Calculated properties

Within DD-RSH-CAM, a neutral vacant Bi site in MgMnBi₂S₄Cl₂ (#12) (periodic cell with 30 atoms) (remark: not the ground state) is found to have a calculated widest gap near the Fermi level of 1.405 eV, a calculated gap between filled and empty levels of 0.000 eV, a net spin moment of the cell of 12 μB and a largest spin moment on one atom of 4.485 μB. Within PBEsol+DMFT, MnV₅B₈ (#5) is found to have a largest lasting moment of a d shell in the paramagnet of 0.975 μB, a largest instantaneous moment of a d shell of 2.141 μB and a mass enhancement of the quasiparticles of 1.533. Within r2SCAN meta-GGA, Pd₁₁PtAl₄ (#38) is found to have a reflectance at 589 nm of 61.65 %, a refractive index at 589 nm of 3.464, an extinction coefficient at 589 nm of 4.025, a refractive index at 193 nm of 1.379 and an extinction coefficient at 193 nm of 1.497. a (10-10)-oriented AlSiO₃ surface (#162) (thickness t = 4.1 Å) was studied in r²SCAN+D4, where its surface energy equals 1.7 J/m². Ti₆AlSnC₂ (#225) was studied in DFT (PBEsol), where its longitudinal speed of sound in a polycrystal equals 7.219 km/s, its transverse speed of sound in a polycrystal equals 3.965 km/s and its elastic Debye temperature equals 539.8 K. A Ni-for-Mg substitution in zinc-blende MgSe (#216) (sublattice concentration 1/27) was studied in rev-vdW-DF2, where its net spin moment of the cell equals 1.999 μB and its largest spin moment on one atom equals 1.232 μB. Within r2SCAN meta-GGA, a Fe-for-Pt substitution (next to 2 In and 10 Pt) in Pt₅In (#189) (sublattice concentration 1/30) is found to have a density of states within about 0.4 eV of the Fermi level of 0.863 states/eV per atom, a spin polarisation near the Fermi level of -8.20 %, a net spin moment of the cell of 5.955 μB and a largest spin moment on one atom of 3.570 μB. TaPtAl (#216) was studied in rSCAN, where its calculated widest gap near the Fermi level equals 0.806 eV and its calculated gap between filled and empty levels equals 0.806 eV. The (100) surface of Ca2ZnO3 (Immm) (9.7 Å film) was studied in MACE-MPA-0 (machine-learned potential), where its surface energy equals 1.3 J/m². Within rMS-RPBEl, MgZrPtPd (#216) is found to have a density of states within about 0.2 eV of the Fermi level of 0.586 states/eV per atom and a mean Fermi velocity of 5.748 10⁵ m/s. Within PBEsol+DMFT, a Ge-for-Ga substitution in MnAu₂Ga (#225) (sublattice concentration 1/8) is found to have a largest lasting moment of a d shell in the paramagnet of 3.828 μB and a largest instantaneous moment of a d shell of 3.920 μB. Within r2SCAN meta-GGA, an Y-for-Zr substitution in HfZrCu₂Sn₄ (#99) (sublattice concentration 1/4) is found to have a substitution energy of -0.5 eV. A two-dimensional crystal of SiC (#160) (N = 2 layers) was studied in HISS (remark: doubtful), where its electron affinity equals 2.3 eV. When SiC (4H, P63mc) is measured, the electron affinity is 3.7 eV (approximate). Within GW (G0W0 from r²SCAN), a (010)-oriented HfSiC₂ surface (#26) (thickness t = 18.6 Å) is found to have a calculated smallest direct gap of 1.001 eV. A La-for-Ti substitution (site 2 of 2) in D024 TiPt₃ (#194) (sublattice concentration 1/8) was studied in PBEsol+DMFT, where its largest lasting moment of a d shell in the paramagnet equals 0.069 μB and its largest instantaneous moment of a d shell equals 1.557 μB. A Ta-for-Ge substitution in A15 Mo₃Ge (sublattice concentration 1/8) was studied in DFT (PBEsol), where its substitution energy equals 1.2 eV. Within r2SCAN meta-GGA, a neutral vacant C site (next to 3 Ta and 3 Ti) in Ta₂Ti₃C₅ (#166) (periodic cell with 40 atoms) is found to have a mean outward shift of the defect site's first shell of neighbours of 0.063 Å and a largest shift of a host atom of 0.070 Å. Within MACE-MPA-0 (machine-learned potential), Ti₂CoPd (#123) (remark: without LO-TO splitting) is found to have a highest zone-center phonon frequency of 254 cm⁻¹. SiN₂ (#205) was studied in DD-PBE0, where its calculated widest gap near the Fermi level equals 6.949 eV and its calculated gap between filled and empty levels equals 6.949 eV. Within PET-MAD-S 1.6 (machine-learned potential), SrCaIr₂In₈ (#25) is found to have a formation energy of -0.5 eV per atom. An In-for-Mg substitution (site 3 of 3) in ordered Mg₀.₇₅Zn₀.₂₅O (#12) (sublattice concentration 1/12) was studied in r²SCAN+D3(BJ)-ATM, where its calculated widest gap near the Fermi level equals 2.601 eV and its calculated gap between filled and empty levels equals 0.000 eV. Within HSE06 hybrid DFT, a (100)-oriented CaCoSi surface (#129) (thickness t = 9.7 Å) (remark: doubtful: it includes the strain energy of another functional's geometry) is found to have a surface energy of 1.5 J/m². a (11-20)-oriented BaIrNiCu surface (#160) (thickness t = 8.4 Å) was studied in optB86b-vdW (remark: doubtful: it includes the strain energy of another functional's geometry), where its surface energy equals 1.5 J/m². A sheet of TaWS3Se (Pm) (2 layers) was studied in DFT-LDA (remark: doubtful), where its work function equals 5.8 eV. Within r²SCAN+rVV10, a neutral vacant Cr site in Ta₅Cr (#65) (periodic cell with 24 atoms) is found to have a density of states within about 0.4 eV of the Fermi level of 1.087 states/eV per atom. Within r²SCAN+rVV10+SOC, a (010)-oriented Y₂Cu₂O₅ surface (#12) (thickness t = 7.8 Å) is found to have a surface energy of 1.5 J/m². Within HSE06 hybrid DFT, neutral interstitial O in MgCd₂Zn₅O₈ (#6) (periodic cell with 32 atoms) is found to have a largest shift of a host atom of 0.943 Å. A Sb-for-Nb substitution in palmierite-type Ba₃Nb₂O₈ (#166) (sublattice concentration 1/4) was studied in optB86b-vdW (remark: doubtful: it includes the strain energy of another functional's geometry), where its substitution energy equals 4.7 eV. Within AM05, an Y-for-Hf substitution (12-fold site) in Hf₅Te₄ (#87) (20% Y doping) is found to have a density of states within about 0.4 eV of the Fermi level of 0.732 states/eV per atom. Within HSE06 hybrid DFT, a (0001)-oriented HfGe₂ surface (#180) (thickness t = 7.0 Å) is found to have a work function of 3.8 eV. Within r2SCAN meta-GGA, a (110)-oriented Ag₂Cu₇ surface (#139) (thickness t = 3.9 Å) is found to have a surface energy of 1.5 J/m². a (101)-oriented Nb₂WSi₂ surface (#127) (thickness t = 9.3 Å) was studied in rVV10 (remark: doubtful: it includes the strain energy of another functional's geometry), where its surface energy equals 2.5 J/m².